CaZnO2 [Pnma] was studied in rigid-ion Morse (force field), where its θ_D from elastic constants equals 534.1 K.

Within BLYP, a neutral Te-on-Sb antisite defect in a sheet of SnBiSbTe₄ (simulation box of 28 atoms) (remark: doubtful) is found to have a net spin magnetic moment per cell of 0.000 μB and a maximum local spin moment of 0.000 μB.

Within DFT-HSE06, YScB₄ [P6/mmm] is found to have an electronic DOS in a window of about ±0.4 eV centered on the Fermi energy of 0.236 states/eV per atom.

Within DFT-r2SCAN, Ca₂Cu₃Al [P6₃/mmc] is found to have a volume per atom of 18.1 Å³/atom.

Within DFT-PBEsol, the (001) surface of BaCa2Sn [Cmcm] (18.0 Å film) is found to have a work function φ of 2.39 eV.

Within DFT-r2SCAN, a (010)-oriented surface of Ca₃Ga₂Ge₄ [C2/m] (6.1 Å thin film) (remark: doubtful: the cells may differ in a second way, such as a distortion that only some of them made, so their differences needn't come from the stated change) is found to have an electronic DOS in a window of about ±0.2 eV centered on the Fermi energy of 0.347 states/eV per atom.

Hf₂WTiO₈ [Imm2] was studied in PET-OMat-S (machine-learned potential), where its minimum optical phonon frequency ω_min at the Γ point (imaginary modes negative) equals -321.4 cm⁻¹.

Within rev-vdW-DF2, La₈Al₂Ge [C2/m] is found to have an electronic DOS in a window of about ±0.4 eV centered on the Fermi energy of 1.152 states/eV per atom.

Sr₂SbNO₃ [Cmcm] was studied in DFT-HSE06, where its calculated bandgap energy equals 1.96 eV.

Within DFT-r2SCAN, Ga3P2As [P3m1] is found to have a lattice constant a of 3.891 angstrom and a c of 19.27 angstrom.

Within DFT (LDA), a (010)-oriented surface of Li₂TaO₃ [C2/m] (13.2 Å thin film) is found to have an ionization energy of 3.57 eV.

Within DFT (LDA), Mg substituting for Cu in Cu2ZnSnSe2Te2 [Fmm2] (1 in 8) is found to have an electronic DOS in a window of about ±0.4 eV centered on the Fermi energy of 0.213 states/eV per atom.

Neutral C in an interstitial position in Zr₄FeGa [P4/mcc] (24-site supercell, all Δμ = 0 relative to the elemental phases) was studied in DFT-HSE06 (remark: doubtful: it includes the strain energy of another functional's geometry), where its defect formation enthalpy ΔH_f equals 0.02 eV.

Within MACE-MPA-0 (machine-learned potential), a neutral Cu-on-Al antisite defect in CuAlGe [F4̄3m] (24-site supercell, all Δμ = 0 relative to the elemental phases) is found to have a defect formation enthalpy ΔH_f of 0.40 eV.

LiCu₂Si [Fm3̄m] was studied in PBEsol+D3(BJ) (remark: doubtful: it includes the strain energy of another functional's geometry), where its formation energy per atom equals -0.30 eV per atom.

A substitutional Cu atom (12-fold site) in Cr [Pm3̄n] (site fraction 1/32) was studied in PET-OMat-S (machine-learned potential), where its substitution energy equals 0.94 eV.